Simulation summary

DFT-r2SCAN predicts that Zr12Co6Sn (Im-3) has a nearest neighbours (Zr–Co) of 2.38 Å and a nearest neighbours (Zr–Sn) of 3.21 Å.
DFT-r2SCAN gives HoAlF6 (#225) a nearest neighbours (Al–F) of 1.80 Å and a nearest neighbours (Ho–F) of 2.15 Å.
DFT-r2SCAN gives SrCaCuGe3 (Fmmm) a nearest neighbours (Cu–Ge) of 2.32 Å, a nearest neighbours (Ca–Ge) of 3.26 Å and a nearest neighbours (Sr–Ge) of 3.32 Å.
r2SCAN+rVV10 gives (NH4)4HgBr6 (#128) a nearest neighbours (N–H) of 1.02 Å, a nearest neighbours (H–Br) of 2.33 Å and a nearest neighbours (Hg–Br) of 2.54 Å.
DFT-r2SCAN gives Ba3CaSb2O9 (#164) a nearest neighbours (Sb–O) of 1.93 Å, a nearest neighbours (Ca–O) of 2.25 Å and a nearest neighbours (Ba–O) of 2.90 Å.
DFT-r2SCAN gives HfAuZn (#194) a nearest neighbours (Au–Zn) of 2.61 Å and a nearest neighbours (Hf–Hf) of 2.92 Å.
DFT-r2SCAN predicts that Li4GaRuO6 (#5) has a nearest neighbours (Ru–O) of 1.95 Å, a nearest neighbours (Ga–O) of 1.98 Å and a nearest neighbours (Li–O) of 2.04 Å.
DFT-r2SCAN gives NaAg3F4 (#59) a nearest neighbours (Na–F) of 2.18 Å and a nearest neighbours (Ag–F) of 2.33 Å.